formula, space group, case, method, density of states within about 0.4 eV of the Fermi energy [states/eV per atom]
Ga7LiNb10, Cm, far pair, DFT (r2SCAN), 0.499
CN4Nb2Zr3, Cm, -, hybrid DFT (HSE06), 0.294